First-principles data

rhombohedral cesium rubidium gold chloride CsRbAuCl (112̄0) (R3m), 9.6 Å thick layer; HSE; EA 1.5 eV
tetragonal magnesium zinc sulfide MgZn₂S₃ (100) (I4̄m2), 7.7 Å thick layer; GGA-PBEsol; EA 3.6 eV